Simulation summary

BaPd2Se4 (P21/m), (201) surface, ending in 3 Se over BaPdSe, from the bulk band edges; r2SCAN+rVV10; electron affinity (EA): 4.62 eV
rhombohedral Ge$_{4}$As$_{2}$Te$_{7}$ (0001) (R$\bar{3}$m, rhombohedral), outermost layer Te, subsurface As, from the bulk band edges; r2SCAN+rVV10; electron affinity (EA): 4.18 eV